Computed values

## 4H-SiC (P63mc), W on Si's site, on the 2a site with 4 C neighbours at a mean 1.88 Å
G0W0 from r²SCAN + r²SCAN relaxation energies results
remark: spin-orbit coupling matters here, and is left out; less sure for a partly filled d or f shell; the host's gap may be too narrow; not converged with the cell's size; not checked against measurements
transition level above valence band (+2/+1): 1.19 eV

## substitutional vanadium (V_Mo) in free-standing ML 2H-MoS₂ at 4% tensile biaxial strain
hybrid DFT (HSE06) results
remark: depends on the cell's size; the carrier is lower when delocalised; such values missed their lab check
transition level above valence band (+1/0): -0.30 eV
transition level below conduction band (+1/0): 1.59 eV
transition level relative to the vacuum level (+1/0): -6.46 eV

## HfO2 (Pca21), interstitial W
DD-RSH-CAM results
remark: a lower state may be missing; spin-orbit coupling matters here, and is left out; less sure for a partly filled d or f shell; this method missed its lab check
transition level above valence band (+5/+4): 2.66 eV
transition level below conduction band (+5/+4): 4.44 eV
transition level above valence band (+4/+3): 3.25 eV
transition level below conduction band (+4/+3): 3.85 eV
transition level above valence band (+3/+2): 3.69 eV
transition level below conduction band (+3/+2): 3.41 eV

## beta-trisilicon tetranitride, substitutional chromium impurity at the silicon site (Cr_{Si}), energetically preferred configuration in each charge state
hybrid DFT (HSE06) results
remark: not checked against measurements
transition level above valence band (0/-1): 2.57 eV
pressure coefficient of the transition level's height above the valence band (0/-1): 19 meV/GPa
pressure coefficient of the transition level's depth below the conduction band (0/-1): -5 meV/GPa

## polar orthorhombic zirconium oxide, gold interstitial (Auᵢ)
G0W0 from r²SCAN + r²SCAN relaxation energies results
remark: a lower state may be missing; spin-orbit coupling matters here, and is left out; less sure for a partly filled d or f shell; the carriers may be the host's own; the host's gap may be too narrow; not converged with the cell's size; not checked against measurements
transition level above valence band (+3/+1): 1.53 eV

## hafnium zirconate (HfZrO₄) (P1̄), silicon interstitial (Siᵢ), alloy with an ordered atomic arrangement
G0W0 from r²SCAN + r²SCAN relaxation energies results
remark: a lower state may be missing; the host's gap may be too narrow; not converged with the cell's size; not checked against measurements
transition level above valence band (+2/0): 4.43 eV

## beta-gallia, substitutional tantalum impurity at the gallium site (Ta_{Ga}), energetically preferred configuration in each charge state
DFT (r2SCAN) results
remark: one charge would lose its carrier to a band; not checked against measurements
transition level above valence band (+2/+1): 3.05 eV
pressure coefficient of the transition level's height above the valence band (+2/+1): 6 meV/GPa
pressure coefficient of the transition level's depth below the conduction band (+2/+1): 39 meV/GPa

## 2H-tungsten(IV) selenide (P6₃/mmc), zinc interstitial (Znᵢ)
hybrid DFT (HSE06) results
remark: a lower state may be missing; this method missed its lab check
transition level above valence band (+2/+1): 0.51 eV
transition level below conduction band (+2/+1): 1.01 eV
transition level above valence band (+1/0): 0.86 eV
transition level below conduction band (+1/0): 0.65 eV

## interstitial O in amorphous InGaZnO4, at a site where it rests at charge 0 as a peroxide ion, with O bonded to Ga at 1.91 Å, In at 2.63 Å, and O bonded to In at 2.17 Å, In at 2.24 Å
HSE06 (relaxed in HSE06) results
remark: a learned potential made the glass; not checked against measurements, and a related check on crystals missed; one site in one model; includes a lasting rearrangement of the glass
transition level above valence band (0/-2): 1.39 eV

## Au on N's site in free-standing monolayer h-BN
rev-vdW-DF2 results
remark: such values missed their lab check
transition level above valence band (+2/+1): -1.49 eV
transition level relative to the vacuum level (+2/+1): -7.46 eV
transition level above valence band (+1/0): 0.69 eV
transition level relative to the vacuum level (+1/0): -5.28 eV

## alpha-quartz silicon dioxide, vacant silicon site (Va_{Si}), μ_tot(q = -1) = 1 μB, μ_tot(q = -2) = 0 μB, q = -1 in a metastable atomic configuration
HISS results
remark: one charge is never the lowest (negative U); this method missed its lab check
transition level above valence band (-1/-2): 4.71 eV
transition level below conduction band (-1/-2): 4.26 eV

## diamond cubic elemental silicon, complex formed by a chlorine interstitial and substitutional arsenic (Clᵢ–As_{Si}), energetically preferred configuration in each charge state
hybrid DFT (HSE06) results
remark: the pair may not be bound
transition level above valence band (+2/0): 0.45 eV
pressure coefficient of the transition level's height above the valence band (+2/0): -7 meV/GPa
pressure coefficient of the transition level's depth below the conduction band (+2/0): -11 meV/GPa

## cubic zinc(II) selenide, substitutional fluorine impurity at the selenium site (F_{Se})
r²SCAN with HSE06 band edges results
remark: the host's gap may be too narrow; this method missed its lab check
transition level above valence band (+1/-1): 1.98 eV
transition level below conduction band (+1/-1): 0.44 eV